Compound, Symmetry, Theory, Result
GeSc2Se2Te2, R3m, LDA, heat of formation -1.10 eV atom⁻¹
LuAgAs4O12, P-1, r2SCAN, computed direct band gap 1.093 eV